First-principles data

Crystal  Symmetry  System  Functional  Result
HgCd$_{5}$S$_{2}$Se$_{4}$  P3m1, trigonal  neutral V$_{S}$ (next to 1 Cd and 3 Hg), 36-atom cell  GGA-PBE  mean outward shift of the defect site's first shell of neighbours -0.010 Å; largest shift of a host atom 1.463 Å
ScNbO4  Pmc21  neutral O vacancy (site 2 of 4), 24-atom cell  GGA-PBE  largest shift of a host atom 0.147 Å